First-principles data

According to rVV10, Si4SOSe6 (space group No. 8) (remark: doubtful: the cell and its end members may not have kept one structure) has a ΔH_mix relative to Si2SSe3 (C2/m) and Si2OSe3 (C2/m) of -2.310 meV per atom.